First-principles data

compound  space group  theory  result
V3NiAu  I4mm  DFT (r2SCAN)  electrons per atom (filled shells, V 3d) 4.0; band centre from the Fermi level (filled shells, V 3d) -1.79 eV; electrons per atom (filled shells, Ni 3d) 8.8; band centre from the Fermi level (filled shells, Ni 3d) -2.03 eV; electrons per atom (filled shells, Au 5d) 9.6; band centre from the Fermi level (filled shells, Au 5d) -5.31 eV
CsKB8O12F2  P321  DFT (r2SCAN)  mean Bader basin volume (Cs) 37.6 Å³; mean Bader basin volume (K) 19.3 Å³; mean Bader basin volume (B) 1.4 Å³; mean Bader basin volume (O) 15.5 Å³; mean Bader basin volume (F) 17.3 Å³
Ra$_{2}$PoBr$_{2}$  #164  r2SCAN+rVV10  nearest neighbours (Ra–Br) 3.34 Å; nearest neighbours (Ra–Po) 3.72 Å
Mg$_{3}$AuZn$_{2}$  #65  DFT (r2SCAN)  formation energy -0.3 eV per atom
Sc$_{3}$Cu$_{2}$Zn  #164  DFT (r2SCAN)  absorption of a small sphere in water (400 to 700 nm) 22 μm²/μm³; absorption of a small sphere in water (700 to 1350 nm) 11 μm²/μm³
MnAl2AsO8  Cmmm  r2SCAN+U  nearest neighbours (As–O) 1.82 Å; nearest neighbours (Mn–O) 1.85 Å; nearest neighbours (Al–O) 1.86 Å
Hf$_{5}$Mn$_{4}$Ga  #123  DFT (r2SCAN)  formation energy -0.1 eV per atom
CaCoTeO$_{6}$  #9  r2SCAN+U  mean electron effective mass 30.00 electron masses
Rb3VF6  C2/m  r2SCAN+U  field gradient Vzz (V) 8.39 ×10²¹ V/m²; field gradient's asymmetry (V) 0.28; quadrupole coupling size (V) 10.5 MHz; highest NQR line (V) 2.24 MHz
CsAuSb$_{2}$  #12  r2SCAN+rVV10  states at Fermi level with spin-orbit coupling 0.03 per eV per atom
Ca$_{2}$YSbO$_{6}$  #146  r2SCAN shifted to the HSE06 gap  refractive index at long wavelengths 1.86; electronic permittivity 3.44; refractive index at 589 nm 1.88; birefringence at long wavelengths 0.025; birefringence at 589 nm 0.025; Abbe number 46
Co$_{2}$NiZn$_{8}$  #71  DFT (r2SCAN)  theoretical band gap 0.0 eV
BaPtZn$_{3}$  #74  DFT (r2SCAN)  wavelength (dip in reflectance) 500 nm; reflectance (dip in reflectance) 40 %
LiNiPaSe₃  P2₁/m, no. 11  DFT (r2SCAN)  field gradient Vzz (Li) -0.022 ×10²¹ V/m²; field gradient's asymmetry (Li) 0.55; quadrupole coupling size (Li) 0.021 MHz; highest NQR line (Li) 0.011 MHz; field gradient Vzz (Ni) 4.43 ×10²¹ V/m²; field gradient's asymmetry (Ni) 0.12
Ta$_{2}$Cr$_{4}$C$_{3}$As$_{3}$  #15  DFT (r2SCAN)  states at Fermi level with spin-orbit coupling 0.48 per eV per atom
FeCu$_{2}$  #139  DFT (r2SCAN)  states at the Fermi level per eV per atom of its element (Fe 3d) 0.75; states at the Fermi level per eV per atom of its element (Cu 3d) 0.13